Computed values

Task: estimate the DFT (r2SCAN) result for CrNb3C2N2 (space group P3m1) (lattice parameters set to Nb3MoC2N2 values).
Answer: mean density of states in a window of roughly ±0.2 eV centred on E_F 0.555 states/eV per atom

Q: What does evGW0@PBEsol give for a two-dimensional crystal of ordered GeSe0.5Te0.5?
A: The calculated bandgap is 0.90 eV.

Task: estimate the DFT (r2SCAN) result for GaScCuTe4 (space group P222).
Answer: mean density of states in a window of roughly ±0.2 eV centred on E_F 0.629 states/eV per atom

Task: estimate the DFT-PBEsol result for Ti4O5 (space group I4/m) (+1% biaxial strain in the (100) plane).
Answer: V/N 9.9 Å³/atom